RuMg2H6 [No. 225] by r2SCAN => calculated band-gap energy 3.5 eV
L12 Fe3Pt [Pm-3m], -1.5% biaxial strain in the (111) plane by HSE06 (remark: doubtful: the cells may be in different spin or electronic states, so their differences needn't come from the stated change; without LO-TO splitting) => highest Γ-point phonon frequency 249 cm⁻¹
In3NiCu [No. 156] by PET-OMat-S (machine-learned potential) => formation energy per atom -0.1 eV atom⁻¹
IrCuK2H6 [No. 164], +1% biaxial strain in the (0001) plane, other dimensions held by HSE06 (remark: without LO-TO splitting) => highest Γ-point phonon frequency 2005 cm⁻¹
Na2AgCl3 [Immm] by PBEsol+D3(BJ) => bulk modulus B_0 39 GPa
Pb2CdSSe2 [P-3m1] by r2SCAN => formation energy per atom -0.7 eV atom⁻¹
AuAg3CsRbAs2 [No. 8] by r2SCAN+SOC => mean atomic volume 34 Å³ per atom
Zn6RuCa2 [No. 164] by PBEsol => formation energy per atom -0.2 eV atom⁻¹
TiZrS4Br4 [No. 5] by r2SCAN+D3(BJ) => hole effective mass (harmonic mean over directions) 2.654 m0, maximum zone-centre phonon frequency ω_max of the modelled cell 575.0 cm⁻¹, formation energy referenced to the C2/m phases of ZrS2Br2 and TiS2Br2 5.372 meV atom⁻¹
Ge2Si [No. 164] by HSE06 => calculated band-gap energy 1.0 eV
NiPtIr2 [No. 119], on the lattice of Ir2CoNi by PBEsol => lowest optical-branch frequency at the BZ center (negative for an imaginary mode) 166.3 cm⁻¹
cubic strontium magnesium molybdate by r2SCAN => average ε_∞ 4.422, directionally averaged long-wavelength refractive index 2.103, extraordinary minus ordinary refractive index 0.000
Al4As3Bi [P-43m], on the lattice of Ga4As3Bi by GW (G₀W₀@r2SCAN) => calculated smallest valence-to-conduction band gap at the same k-point 1.132 eV
Nb4B2SnSe [No. 187], on the lattice of Nb4B2SnS by r2SCAN => electronic density of states near the Fermi level (within about 0.2 eV) 0.346 states/eV per atom
Rb2ZnGeSe4 [I-42m], -1% biaxial strain in the (100) plane by PBEsol => mean atomic volume 27 Å³ per atom
Mo3TiS5Te3 [No. 156] by rVV10 (remark: without LO-TO splitting) => highest Γ-point phonon frequency 410 cm⁻¹